Calculated properties

1. breaking of the Ga-As bond in a cluster model of GaAs, Ga(OH)<sub>2</sub>(H<sub>2</sub>O)-AsH<sub>2</sub>, on reaction with OH⁻ in the aqueous phase, microsolvated by 6 additional H2O, c(etchant) = 1 mol/L, bond hydrolysis: ωB97M-V/SMD//B3LYP-D4 (remark: this method missed its lab check; rough, as its top isn't a saddle; the metal has fewer neighbors than in many solids, so may react far more easily than its film; the metal may hold too few waters; ωB97M-V's barriers on metals are below measured ones) Gibbs free energy barrier at 25 °C (largest rise from the reactants or any preceding minimum) 76.9 kJ/mol, log10 of the Eyring rate constant per bond (s⁻¹) at 25 °C and 1 M etchant -0.7
2. amorphous Ga-Zn-O with Ga:Zn = 1:2, O atom (bonded to 4 Zn; 3.04 Å from the defect) at interstitial H (charge -1; as H on metal; nearest metals Zn at 1.7 Å, Zn at 1.7 Å, Zn at 2.8 Å, Ga at 2.8 Å and Zn at 3.1 Å): r²SCAN (remark: such values missed their lab check; a learned potential made the glass; usually not the lowest form at this charge; the sign means little, as η is near 1) ¹⁷O QCC (C_Q) -3.13 MHz, η (EFG) 0.94
3. H_O in a-InGaZnO<sub>4</sub> (cooling rate 3 K/ps), q = 0, d(H–Zn) = 1.64 Å, d(H–In) = 2.17 Å, d<sub>min</sub>(H···O) = 2.58 Å: r²SCAN (remark: a learned potential made the glass) Bader charge on H -0.46 e
4. 2H-WS2 (P63/mmc) with Ta on 3.12% of the W sites (5.7×10²⁰ cm⁻³), bulk layered crystal, periodic array of neutral dopants, at the undoped r2SCAN+rVV10 lattice, no spin-orbit coupling: HSE06 on r2SCAN+rVV10 geometries (remark: not checked against measurements) v<sub>doped</sub>/v<sub>undoped</sub> (band velocity at the Fermi surface, supercell folding corrected) 1.02, Bloch character of the unfolded band at the Fermi energy 83 %, fraction of the band's weight on tantalum at the Fermi surface 5.6 %, band weight on replaced host atom (undoped, at FS) 2.1 %